Calculated properties

crystal  space group  case  method  remark  result
SiO2 on Si(001) under 1.5% biaxial tension  -  O atom (bonded to 2 Si at 1.62 to 1.69 Å with an angle of 120°; 3.3 Å from the defect's centre; 0.5 Å into the Si from the interface) at a Si dangling bond (backed by three Si, a model of the Pb1 centre) (charge +1; 1.4 Å into the Si from the interface) in a stack  HSE06 ΔSCF  atoms' shifts narrowly missed their lab check; one small model of the interface; includes this model's interface dipole  O 1s chemical shift from the average binding energy in the bulk-like region of the amorphous SiO2 in the absence of the defect -1.01 eV
bare α-Al2O3(0001)  -  O atom (bonded to C, and to Al of the surface; accepting an H bond from O) of intact adsorbed hexafluoroacetylacetone (enol), coverage 0.73 per nm²  r2SCAN ΔSCF on r2SCAN+rVV10 geometries  not checked against measurements; at best metastable, as a reacted form is lower; a bond of the surface opens  core-level O 1s binding-energy shift (relative to O bonded to C in gaseous Hhfac) -1.51 eV; initial-state part of the O 1s shift (relative to O bonded to C in gaseous Hhfac) -0.96 eV; final-state (screening) part of the O 1s shift (relative to O bonded to C in gaseous Hhfac) -0.55 eV
HfO2/SiO2 on Si(110)  -  O atom (bonded to 1 Si at 1.62 Å and 1 Hf at 2.03 Å with an angle of 124°; 2.9 Å from the defect's centre; 0.8 Å into the amorphous HfO2 from the SiO2/HfO2 interface nearest the channel's upper face) at an O vacancy (charge 0; 1.6 Å into the amorphous SiO2 from the SiO2/HfO2 interface nearest the channel's upper face) in a stack  r2SCAN ΔSCF on HSE06 geometries  atoms' shifts narrowly missed their lab check; one small model of the interface  O 1s binding energy shift with respect to the same atom without the defect 0.10 eV
amorphous InGaZnO4 cooled from the melt at 270 K/ps  -  hydroxyl's O at interstitial H (charge -1; with two electrons trapped on metals)  r2SCAN ΔSCF  a learned potential made the glass; without the cell's charged background, about 0.2 eV higher per unit of positive charge; some sites may ionize in a larger cell; some sites aren't minima in HSE06; most sites include a lasting rearrangement of the glass; most sites are probably less stable than at charge +1  chemical shift of the O 1s binding energy with respect to its average in the defect-free film, averaged over the 3 O atoms bound to 1 In and 1 Ga 1.71 eV; mean O 1s core-level binding-energy shift over the 4 sites bonded to 1 In, 1 Ga and 1 Zn (relative to the O mean in the defect-free film) 1.56 eV; chemical shift of the O 1s binding energy with respect to its average in the defect-free film, averaged over the 4 O atoms bound to 1 In and 2 Zn 1.17 eV
non-crystalline In–Ga–Zn oxide with [In]:[Ga]:[Zn] = 3:1:2  -  O atom (neighbours In at 2.09 Å (which has 6 O), Zn at 2.15 Å (5 O), In at 2.21 Å (6 O), In at 2.29 Å (6 O)), defect-free, quenched sample 7  r2SCAN ΔSCF  not checked against measurements; a learned potential made the glass  E_B(O 1s) − ⟨E_B(O 1s, defect-free film)⟩ -0.48 eV
amorphous InZnO_x (In/Zn = 1/3)  -  O atom (of a hydroxyl; neighbours Zn at 1.96 Å (which has 4 O), In at 2.13 Å (6 O); H at 0.966 Å; 0.97 Å from the defect) at interstitial H (charge -1; as a hydroxyl; nearest metals Zn at 2.4 Å, In at 2.5 Å, Zn at 2.6 Å, In at 2.6 Å and Zn at 2.8 Å)  r2SCAN ΔSCF  a learned potential made the glass; metals trap two of the electrons, and in HSE06 such forms are almost never as stable as charge +1; includes a lasting rearrangement of the glass; without the cell's charged background, about 0.2 eV higher per unit of positive charge  E_B(O 1s) − ⟨E_B(O 1s, defect-free film)⟩ 1.27 eV
amorphous InZnO_x (In/Zn = 1/1)  -  O atom (neighbours Zn at 1.93 Å (which has 4 O), Zn at 1.99 Å (4 O), Zn at 2.06 Å (4 O), In at 2.15 Å (6 O); 2.69 Å from the defect) at interstitial H (charge -1; as H on metal; nearest metals Zn at 1.7 Å, Zn at 1.8 Å, In at 2.8 Å, Zn at 2.9 Å and Zn at 3.1 Å)  r2SCAN ΔSCF  not checked against measurements; a learned potential made the glass; usually not the lowest form at this charge; without the cell's charged background, about 0.2 eV higher per unit of positive charge  E_B(O 1s) − ⟨E_B(O 1s, defect-free film)⟩ 0.00 eV
Si(110), with one H on each top Si atom  -  O atom (in C2H5O2; bonded to H and C) of reacted acetic acid (turned into C2H5O2 (with H from the slab, on Si)), coverage 0.80 per nm²  r2SCAN ΔSCF on r2SCAN+rVV10 geometries  not checked against measurements; other products may be lower  O 1s binding energy shift relative to O bonded to H and C in gas-phase AcOH -2.54 eV; initial-state part of the O 1s shift (relative to O bonded to H and C in gaseous AcOH) -0.76 eV; final-state (screening) part of the O 1s shift (relative to O bonded to H and C in gaseous AcOH) -1.78 eV
trimethylsilylated α-cristobalite SiO2(101) (2.4 OSiMe3/nm², 2.4 OH/nm²)  -  O atom (in O3; bonded to O, and to C of the surface; accepting an H bond from O) of reacted O3 (turned into CH3O3 (with CH3 from the slab, on Si)), coverage 0.61 per nm²  r2SCAN ΔSCF on r2SCAN+rVV10 geometries  not checked against measurements; one of several forms of this termination; other products may be lower; less sure, as electrons probably drifted into a level that the hole pulls down  core-level O 1s binding-energy shift (relative to O bonded to 2 O in gaseous O3) -8.28 eV; final-state (screening) part of the O 1s shift (relative to O bonded to 2 O in gaseous O3) -2.09 eV
non-crystalline In–Ga–Zn oxide with [In]:[Ga]:[Zn] = 5:1:3  -  O atom (neighbours In at 2.10 Å (which has 5 O), In at 2.11 Å (6 O), In at 2.15 Å (6 O)), defect-free, quenched sample 1  r2SCAN ΔSCF  not checked against measurements; a learned potential made the glass  E_B(O 1s) − ⟨E_B(O 1s, defect-free film)⟩ -0.60 eV
Si0.5Ge0.5(100)-(2×1), with one H on each dimer atom  -  O atom (in C3H7O; bonded to C, and to Si of the surface) of reacted acetone (turned into C3H7O (with H from the slab, on Si)), coverage 0.82 per nm²  r2SCAN ΔSCF on r2SCAN+rVV10 geometries  not checked against measurements; one random arrangement of the alloy; other products may be lower  core-level O 1s binding-energy shift (relative to O bonded to C in gaseous acetone) -1.68 eV; initial-state part of the O 1s shift (relative to O bonded to C in gaseous acetone) 0.69 eV; final-state (screening) part of the O 1s shift (relative to O bonded to C in gaseous acetone) -2.37 eV
amorphous InGaO_x (In/Ga = 1/2)  -  O atom (neighbours Ga at 1.80 Å (which has 4 O), Ga at 1.88 Å (4 O), In at 2.13 Å (5 O); 1.42 Å from the defect) at an O vacancy (charge +2; the missing O was bonded to 1 In and 2 Ga; nearest metals Ga at 1.7 Å, Ga at 1.9 Å, In at 2.2 Å, In at 3.2 Å and Ga at 3.5 Å)  r2SCAN ΔSCF  not checked against measurements; a learned potential made the glass; without the cell's charged background, about 0.2 eV higher per unit of positive charge  E_B(O 1s) − ⟨E_B(O 1s, defect-free film)⟩ 0.55 eV
amorphous Al2O3 film on amorphous InGaZn4O7  -  O atom (bonded to 1 H at 0.97 Å, 1 Al at 1.88 Å and 1 Zn at 1.92 Å; bonded to the added H; 0.3 Å into the amorphous Al2O3 from the interface) at an O vacancy with added 2 H (charge +4; 0.3 Å into the amorphous InGaZn4O7 from the interface) in a stack  r2SCAN ΔSCF on HSE06 geometries  atoms' shifts narrowly missed their lab check; one small model of the interface; includes a wider rearrangement of the stack; atoms move off their sites; the passivant doesn't stay bonded at the defect  O 1s binding energy shift with respect to the same atom without the defect 2.81 eV
SiO2 on 4H-SiC(11-20)  -  O atom (bonded to 2 Si at 1.62 to 1.63 Å with an angle of 139°; 3.2 Å from the defect's centre; 3.5 Å into the amorphous SiO2 from the interface) at interstitial C (charge -1; spin moment 1 μB; 4.5 Å into the amorphous SiO2 from the interface) in a stack  r2SCAN ΔSCF on HSE06 geometries  atoms' shifts narrowly missed their lab check; one small model of the interface; the mean of any spin-split line  O 1s binding energy shift with respect to the same atom without the defect -0.32 eV
non-crystalline In–Ga–Zn oxide with [In]:[Ga]:[Zn] = 4:1:1  -  O atom (neighbours In at 2.06 Å (which has 5 O), In at 2.12 Å (5 O), In at 2.14 Å (5 O); 2.24 Å from the defect) at an O vacancy (charge +2; the missing O was bonded to 4 In; nearest metals In at 2.3 Å, In at 2.3 Å, In at 2.5 Å, In at 2.6 Å and Ga at 3.7 Å)  HSE06 ΔSCF on r2SCAN geometries  not checked against measurements; a learned potential made the glass; without the cell's charged background, about 0.2 eV higher per unit of positive charge  E_B(O 1s) − ⟨E_B(O 1s, defect-free film)⟩ 0.12 eV
amorphous InGaO_x (In/Ga = 2/1)  -  O atom (neighbours Ga at 1.87 Å (which has 4 O), Ga at 1.88 Å (4 O), In at 2.15 Å (5 O); 1.97 Å from the defect) at an O vacancy (charge 0; the missing O was bonded to 3 In and 1 Ga; nearest metals In at 1.7 Å, In at 2.0 Å, Ga at 2.2 Å, In at 2.7 Å and Ga at 3.3 Å)  HSE06 ΔSCF on r2SCAN geometries  not checked against measurements; a learned potential made the glass; includes a lasting rearrangement of the glass  E_B(O 1s) − ⟨E_B(O 1s, defect-free film)⟩ 0.89 eV
non-crystalline In–Ga–Zn oxide with [In]:[Ga]:[Zn] = 1:3:6  -  O atom (of a hydroxyl; neighbours Zn at 1.97 Å (which has 4 O), Zn at 2.18 Å (4 O), In at 2.20 Å (6 O); H at 0.974 Å; 0.97 Å from the defect) at interstitial H (charge -1; as a hydroxyl; nearest metals Zn at 2.5 Å, Zn at 2.6 Å, In at 2.7 Å, Ga at 3.0 Å and Zn at 3.0 Å)  HSE06 ΔSCF on r2SCAN geometries  a learned potential made the glass; it may ionize in a larger cell; metals trap two of the electrons, and in HSE06 such forms are almost never as stable as charge +1; includes a lasting rearrangement of the glass; without the cell's charged background, about 0.2 eV higher per unit of positive charge  E_B(O 1s) − ⟨E_B(O 1s, defect-free film)⟩ 1.19 eV
HfO2 on indium-terminated (001) InP  -  O atom (bonded to 3 Hf at 2.11 to 2.38 Å and 1 In at 2.14 Å; 1.5 Å into the amorphous HfO2 from the interface) in a stack  r2SCAN ΔSCF on HSE06 geometries  atoms' shifts narrowly missed their lab check; one small model of the interface  core-level shift (CLS) of O 1s from its mean binding energy at interior sites of the amorphous HfO2 0.11 eV
pristine Ru(0001)  -  O atom (in O3Ru; bonded to Ru) of the adsorbed product of the step RuO4 → RuO3* + O*, coverage 0.99 per nm²  PBEsol ΔSCF on r2SCAN+rVV10 geometries  not checked against measurements; the product may have lower forms  O 1s XPS chemical shift referenced to O bonded to Ru in the free RuO4 molecule after addition of the adsorbate-free surface's work function -4.56 eV
non-crystalline In–Ga–Zn oxide with [In]:[Ga]:[Zn] = 2:1:1  -  O atom (neighbours Ga at 1.88 Å (which has 5 O), Zn at 1.95 Å (5 O), In at 2.06 Å (5 O)), defect-free, quenched sample 2  HSE06 ΔSCF on r2SCAN geometries  not checked against measurements; a learned potential made the glass  E_B(O 1s) − ⟨E_B(O 1s, defect-free film)⟩ -0.60 eV
amorphous HfO2 film on amorphous InGa3Zn2O8  -  O atom (bonded to 1 Ga at 1.85 Å, 1 Zn at 2.04 Å and 1 In at 2.05 Å; 2.5 Å from the defect's centre; 2.7 Å into the amorphous InGa3Zn2O8 from the interface) at an O vacancy (charge +2; 4.1 Å into the amorphous InGa3Zn2O8 from the interface) in a stack  HSE06 ΔSCF  atoms' shifts narrowly missed their lab check; one small model of the interface; includes a wider rearrangement of the stack; atoms move off their sites  O 1s binding energy shift with respect to the same atom without the defect 1.08 eV
amorphous HfO2 film on amorphous SiO2  -  O atom (bonded to 3 Hf at 2.05 to 2.29 Å; 2.8 Å from the defect's centre; 1.7 Å into the amorphous HfO2 from the interface) at Ti on Hf's site (charge -3; spin moment 1 μB; at the interface) in a stack  r2SCAN ΔSCF on HSE06 geometries  atoms' shifts narrowly missed their lab check; one small model of the interface; the mean of any spin-split line; includes a wider rearrangement of the stack; atoms move off their sites  O 1s binding energy shift with respect to the same atom without the defect -2.02 eV
bixbyite In2O3  -  Pt(In) defect, charge +1, on the In site with 6 O at 2.18 Å, atom: O with 1 Pt at 2.04 Å and 3 In at 2.20 to 2.26 Å, 2.0 Å from the defect  HSE06 ΔSCF on r2SCAN geometries  such values missed their lab check  O 1s XPS chemical shift relative to the defect-free host 0.79 eV
hexagonal La2O3  P-3m1  Ti(La) defect, charge +1, atom: O with 5 La at 2.43 to 2.81 Å, 3.5 Å from the defect  HSE06 ΔSCF on r2SCAN geometries  such values missed their lab check  O 1s XPS chemical shift vs. the equivalent site in the defect-free crystal -0.18 eV; O 1s core-level shift with respect to the site-averaged pristine bulk value -0.44 eV
anatase TiO2  I4_1/amd  Mg(Ti) defect, charge -2, atom: O with 2 Ti at 1.86 to 1.87 Å and 1 Mg at 2.10 Å, 2.1 Å from the defect  r2SCAN ΔSCF  such values missed their lab check  O 1s XPS chemical shift relative to the defect-free host -0.44 eV; initial-state O 1s binding-energy shift with respect to the pristine crystal -0.53 eV; core-hole screening component of the oxygen 1s XPS chemical shift vs. the defect-free crystal 0.09 eV
amorphous Ga-Zn oxide (Ga:Zn = 1:5)  -  O atom (neighbours Ga at 1.92 Å (which has 5 O), Zn at 1.95 Å (4 O), Zn at 2.02 Å (4 O), Zn at 2.15 Å (5 O)), defect-free, quenched sample 1  LAK ΔSCF on r2SCAN geometries  not checked against measurements; a learned potential made the glass  E_B(O 1s) − ⟨E_B(O 1s, defect-free film)⟩ 0.12 eV
amorphous HfO2 film on amorphous InGaZn4O7  -  O atom (bonded to 3 Hf at 1.94 to 2.21 Å; 3.2 Å from the defect's centre; 1.9 Å into the amorphous HfO2 from the interface) at an O vacancy with 2 N in place of 2 O beside it (charge +2; 0.8 Å into the amorphous InGaZn4O7 from the interface) in a stack  r2SCAN ΔSCF on HSE06 geometries  atoms' shifts narrowly missed their lab check; one small model of the interface; includes a wider rearrangement of the stack; atoms move off their sites; includes this model's interface dipole  O 1s chemical shift from the average binding energy in the bulk-like region of the amorphous InGaZn4O7 in the absence of the defect 0.16 eV
amorphous Al2O3 layer on beta-Ga2O3(-201)  -  O atom (bonded to 1 Al at 1.81 Å and 3 Ga at 2.02 to 2.12 Å; 1.3 Å into the β-Ga2O3 from the interface) in a stack  HSE06 ΔSCF  atoms' shifts narrowly missed their lab check; one small model of the interface; the glass has partly ordered  O 1s photoemission peak shift on the binding-energy scale, measured from the mean position inside the β-Ga2O3 0.13 eV
(010)-oriented monoclinic ZrO2 between two (001)-oriented TiN electrodes with O added at an areal density of 5.5 nm⁻²  -  O atom (bonded to 1 Al at 2.00 Å and 5 Ti at 2.23 to 2.38 Å; bonded to the added Al; in the electrode's outer plane) at Al on N's site (2.0 Å into the monoclinic ZrO2(010) from the electrode's outer plane) in a stack  r2SCAN ΔSCF  atoms' shifts narrowly missed their lab check; one small model of the interface; includes a wider rearrangement of the stack; atoms move off their sites  O 1s binding energy shift with respect to the same atom without the defect 1.11 eV
amorphous Ga2O3  -  O atom (neighbours Ga at 1.76 Å (which has 4 O), Ga at 1.84 Å (4 O), Ga at 2.31 Å (5 O); 2.77 Å from the defect) at an O vacancy (charge +2; the missing O was bonded to 3 Ga; nearest metals Ga at 2.1 Å, Ga at 2.4 Å, Ga at 3.0 Å, Ga at 3.2 Å and Ga at 3.5 Å)  LAK ΔSCF on r2SCAN geometries  not checked against measurements; a learned potential made the glass; the structure isn't a minimum in HSE06; includes a lasting rearrangement of the glass; without the cell's charged background, about 0.2 eV higher per unit of positive charge  E_B(O 1s) − ⟨E_B(O 1s, defect-free film)⟩ 0.03 eV
amorphous ZrO2 film on amorphous SiO2  -  O atom (bonded to 3 Zr at 2.05 to 2.14 Å; 1.4 Å into the amorphous ZrO2 from the interface) in a stack  r2SCAN ΔSCF on HSE06 geometries  atoms' shifts narrowly missed their lab check; one small model of the interface  core-level shift (CLS) of O 1s from its mean binding energy at interior sites of the amorphous ZrO2 0.20 eV
non-crystalline In–Ga–Zn oxide with [In]:[Ga]:[Zn] = 1:2:1  -  O atom (neighbours Zn at 1.83 Å (which has 3 O), Ga at 1.88 Å (5 O), Zn at 2.15 Å (5 O), In at 2.33 Å (6 O); 2.44 Å from the defect) at an O vacancy holding one H (charge -1; as H on metal; the missing O was bonded to 1 Ga and 3 Zn; nearest metals Zn at 1.7 Å, Zn at 1.8 Å, Zn at 2.3 Å, Ga at 2.8 Å and In at 3.5 Å)  LAK ΔSCF on r2SCAN geometries  not checked against measurements; a learned potential made the glass; metals trap two of the electrons, and in HSE06 such forms are almost never as stable as charge +1; without the cell's charged background, about 0.2 eV higher per unit of positive charge  E_B(O 1s) − ⟨E_B(O 1s, defect-free film)⟩ -0.01 eV